We ran PBE0 on MgZnSe2 (Pca21) (2 + 2 superlattice) and found that its calculated E<sub>g</sub> is 3.79 eV.

We ran PBE+D3(BJ) on an isolated sheet of Al<sub>2</sub>TeSe (remark: doubtful) and found that its IP is 5.17 eV.

When a sheet of SnBiSbS4 (two layers, parallel, S over S) is calculated with PBE (remark: doubtful), the IP is 5.78 eV.

We ran rev-vdW-DF2 on a sheet of GeBi2SeTe3 (two layers, turned 180°, Te over Se) (remark: doubtful) and found that its work function Φ is 4.40 eV.

We ran revTPSS on an isolated sheet of MoSeTe (bilayer, parallel stacking, Se above a hollow site) (remark: doubtful) and found that its electron affinity χ is 3.46 eV.

When NbW<sub>2</sub>CrAs<sub>2</sub> (P4mm, tetragonal) is calculated with r2SCAN (remark: doubtful: it includes the strain energy of another functional's geometry), the E<sub>f</sub> is -0.02 eV atom⁻¹.

When an isolated sheet of Ga<sub>2</sub>SeS (parallel-stacked bilayer, Se on top of Ga) is calculated with PBE+D3(BJ), the bilayer binding energy is 0.284 J/m2.

When CoPt<sub>2</sub>Cu<sub>3</sub> (P3m1, trigonal) is calculated with EAM (force field), the average volume per atom is 12.4 Å^3/atom.

When an isolated sheet of HfS<sub>2</sub> is calculated with PBE+D3(BJ), the E<sub>f</sub> is -1.60 eV atom⁻¹.

We ran PBE on TiCo<sub>2</sub>Al (P4/mmm, tetragonal) and found that its net magnetization is 0.26 Bohr magnetons per atom. When TiCo2Al (Heusler) is measured, the saturation moment per atom is 0.185 μB.

When an isolated sheet of GeC is calculated with rev-vdW-DF2, the E<sub>f</sub> is 0.92 eV atom⁻¹.

When RbNaLi2Se4 (P-6m2) (1 + 1 superlattice) is calculated with PBE, the hole eff. mass (directional harmonic avg.) is 0.846 m0.

We ran MACE-MPA-0 (machine-learned potential) on cubic BaZrO<sub>3</sub> and found that its E<sub>f</sub> is -3.38 eV atom⁻¹. Measurements on it find a formation enthalpy of -1769 kJ/mol (cubic, 298 K).

We ran MS2 on orthorhombic PdGe and found that its average DOS within approximately ±0.4 eV of the Fermi level is 0.288 states/eV per atom.

We ran r2SCAN on a sheet of TaS2 (two layers, turned 180°, S over S) and found that its average DOS within approximately ±0.2 eV of the Fermi level is 0.472 states/eV per atom.

We ran PBE0+D3(BJ)-ATM on chalcopyrite CuAlSe2 (I-42d) and found that its calculated E<sub>g</sub> is 2.76 eV. Experimentally, it has a band gap of 2.67 eV (chalcopyrite).

When YScO3 (P63/mmc) is calculated with PW91, the CBM effective mass is 0.92 m0.

When an isolated sheet of GeSb<sub>2</sub>S<sub>4</sub> (parallel-stacked bilayer, S on top of Sb) is calculated with LDA, the average DOS within approximately ±0.2 eV of the Fermi level is 0.087 states/eV per atom and the bilayer binding energy is 0.238 J/m2.

We ran PBE on BaPbAsI (Pmm2, orthorhombic) and found that its average volume per atom is 51.5 Å^3/atom.

We ran PBE on ZrNbTi<sub>2</sub>Ge<sub>4</sub> (P2/m, monoclinic) ((2+2) SL) and found that its average DOS within approximately ±0.4 eV of the Fermi level is 0.521 states/eV per atom.

We ran PBE on Cs2WBr3Cl3 (R3m) (superlattice, 1/1 stacking) and found that its average volume per atom is 35.1 Å^3/atom.

We ran HSEsol on Ga<sub>2</sub>AlAs<sub>2</sub>Sb (Imm2, orthorhombic) and found that its calculated E<sub>g</sub> is 0.95 eV.

We ran rev-vdW-DF2 on SnPtS<sub>4</sub> (C2/m, monoclinic) and found that its S–neighbour distance averaged over the 3 closest atoms is 2.497 Å.

We ran PET-MAD-S 1.6 (machine-learned potential) on Ba<sub>2</sub>Ag<sub>2</sub>BiAs (P-6m2, hexagonal) ((1+1) SL) and found that its E<sub>f</sub> is -0.86 eV atom⁻¹.